Computed values

Within r2SCAN meta-GGA, ordered In0.5Al0.5As [Pna21] is found to have a net magnetic moment of 0.00 μB/atom.
CuS2O7 [C2/c] was studied in r2SCAN+U+rVV10 (remark: the magnetic order is undecided), where its net magnetic moment equals 0.10 μB/atom.